Computed values

## CuY2ScN (P4/mmm)
DFT-r2SCAN results
formation energy per atom: -0.8 eV/atom

## ZnAl2SnN4 (I-4)
HISS results
computed smallest direct gap: 4.051 eV
direction-averaged hole mass m_h (harmonic mean): 0.719 m₀

## Mg5S4Se (C2/m)
DFT-r2SCAN results
volume per atom: 18 Å3/atom

## Pd2AgZn (Fm-3m), under 4 GPa pressure
HISS results
volume per atom: 15 Å3/atom